Calculated properties

HSE06 gives Zn on C's site in 3C-SiC (space group F-43m) (remark: a further charge may be stable) a highest stable charge of 4 e.